First-principles data

| formula | symmetry | case | method | surface energy [J/m2] |
|---|---|---|---|---|
| YSiBr₅ | P2₁/m | (10-5) slab | DFT-r2SCAN | 0.0 |